Computed values

When VCrPd4 (space group P4/mmm) is calculated with DFT-r2SCAN, the E_above_hull is 17 meV/atom.
We ran DFT-r2SCAN on Zr6Rh5Pt (space group Immm) and found that its zz component of the Pt electric-field-gradient tensor in its principal axis system is 2.95 ×10²¹ V/m² and its ηQ(Pt) is 0.15.